Simulation summary

According to DFT-r2SCAN, a Ga atom (bonded to 4 O; 3.97 Å from the defect) at an O vacancy (charge 0; the missing O was bonded to 2 In and 2 Ga; nearest metals Ga at 1.0 Å, Ga at 2.2 Å, In at 2.2 Å, In at 2.8 Å and Ga at 3.2 Å) in amorphous In-Ga oxide (In:Ga = 1:5) (remark: such values missed their lab check; a learned potential made the glass) has a nuclear quadrupole coupling constant C_Q of ⁷¹Ga of 22.8 MHz and an electric-field-gradient (EFG) asymmetry η of 0.35.
At the DFT-r2SCAN level, a Ga atom (bonded to 5 O; 3.89 Å from the defect) at interstitial H (charge -1; as H on metal; nearest metals Ga at 1.6 Å, Zn at 1.9 Å, Ga at 3.0 Å, Ga at 3.2 Å and Ga at 3.2 Å) in amorphous gallium zinc oxide with an atomic Ga:Zn ratio of 5:1 (remark: such values missed their lab check; a learned potential made the glass; usually not the lowest form at this charge) shows a nuclear quadrupole coupling constant C_Q of ⁷¹Ga of -21.0 MHz and an electric-field-gradient (EFG) asymmetry η of 0.53.
At the r²SCAN with semicore states level, a Ga atom (bonded to 4 O at 1.79 to 1.92 Å) in amorphous indium gallium oxide with an atomic In:Ga ratio of 1:2 (no defects, quench #5) (remark: such values missed their lab check; a learned potential made the glass) shows a nuclear quadrupole coupling constant C_Q of ⁷¹Ga of 23.1 MHz.
According to HSE06 on r²SCAN geometries, a Ga atom (bonded to 5 O; 3.73 Å from the defect) at an O vacancy (charge +2; the missing O was bonded to 3 Ga; nearest metals Ga at 2.4 Å, Ga at 2.5 Å, Ga at 2.7 Å, Ga at 3.1 Å and Ga at 3.7 Å) in Ga2O3 in the amorphous state (remark: such values missed their lab check; a learned potential made the glass; includes a lasting rearrangement of the glass) has a nuclear quadrupole coupling constant C_Q of ⁷¹Ga of -14.9 MHz.
At the HSE06 on r²SCAN geometries level, a Ga atom (bonded to 5 O; 3.64 Å from the defect) at interstitial H (charge -1; as H on metal; nearest metals Zn at 1.6 Å, Zn at 1.8 Å, Ga at 2.8 Å, Zn at 2.9 Å and Zn at 2.9 Å) in amorphous gallium zinc oxide with an atomic Ga:Zn ratio of 1:1 (remark: such values missed their lab check; a learned potential made the glass; usually not the lowest form at this charge) shows a nuclear quadrupole coupling constant C_Q of ⁷¹Ga of 15.8 MHz.
At the LAK on r²SCAN geometries level, a Ga atom (bonded to 4 O; 2.97 Å from the defect) at interstitial H (charge +1; as a hydroxyl; nearest metals Ga at 2.4 Å, Ga at 2.4 Å, Ga at 2.8 Å, Zn at 2.9 Å and Ga at 3.0 Å) in amorphous In-Ga-Zn-O (In:Ga:Zn = 1:4:1) (remark: such values missed their lab check; a learned potential made the glass) shows a nuclear quadrupole coupling constant C_Q of ⁷¹Ga of 11.9 MHz.
According to r²SCAN with semicore states, a Ga atom (bonded to 4 O at 1.81 to 1.93 Å) in amorphous indium gallium oxide with an atomic In:Ga ratio of 1:1 (no defects, quench #5) (remark: such values missed their lab check; a learned potential made the glass) has a nuclear quadrupole coupling constant C_Q of ⁷¹Ga of -29.8 MHz.
According to DFT-r2SCAN, a Ga atom (bonded to 4 O; 3.60 Å from the defect) at an O vacancy (charge 0; the missing O was bonded to 1 In and 2 Ga; nearest metals Ga at 1.6 Å, In at 1.7 Å, Ga at 2.8 Å, Ga at 3.2 Å and Ga at 3.6 Å) in amorphous In-Ga-Zn-O (In:Ga:Zn = 2:3:1) (remark: such values missed their lab check; a learned potential made the glass; includes a lasting rearrangement of the glass) has a nuclear quadrupole coupling constant C_Q of ⁷¹Ga of -15.4 MHz and an electric-field-gradient (EFG) asymmetry η of 0.64.
At the LAK on r²SCAN geometries level, a Ga atom (bonded to 5 O; 3.59 Å from the defect) at an O vacancy holding one H (charge +1; as H on metal; the missing O was bonded to 3 Ga; nearest metals Ga at 1.7 Å, Ga at 2.1 Å, Ga at 3.0 Å, Ga at 3.0 Å and Zn at 3.1 Å) in amorphous gallium zinc oxide with an atomic Ga:Zn ratio of 2:1 (remark: such values missed their lab check; a learned potential made the glass) shows a nuclear quadrupole coupling constant C_Q of ⁷¹Ga of 18.9 MHz.